Simulation summary

Q: What does LDA give for Nb$_3$Mo$_4$ (R$\bar{3}$m) (remark: doubtful: it includes the strain energy of another functional's geometry)?
A: The E$_f$ is -0.10 eV per atom.

Q: What does LDA give for Zr$_2$Pt$_2$S$_2$Te$_5$Se (Cm)?
A: The DOS near E$_F$ (about ±0.4 eV) is 0.281 states/eV per atom.